First-principles data

Calculations on substitutional Ga on the Al site in K2Al2O3F2 (C2/m) (25% Ga) with DD-RSH-CAM yield a computed max. energy gap near EF of 8.848 eV and a computed ε(lowest unoccupied) − ε(highest occupied) of 8.848 eV.
Calculations on substitutional Te on the Cl site (site 1 of 2) in KNa2YCl6 (R3) (1 in 18) with TASK yield a net magnetic moment of the simulation cell (spin only) of 1 μB and a maximum spin magnetic moment on a single atom of 0.504 μB.
Calculations on substitutional Pb on the Mg site (6-fold site) in SrMg5 (P6/mmm) (6.67% Pb) with r2SCAN yield a lattice volume change on a per-atom basis of 0.225 %.
With r2SCAN, we obtain for Y2Rh2Au (P4/mbm) a formation energy per atom of -0.85 eV/atom.